tetragonal Ag$_{2}$CaGe$_{2}$ (I4/mmm, tetragonal), +3% (001) biaxial strain / AM05 / density of states within about 0.2 eV of the Fermi energy: 0.302 states/eV per atom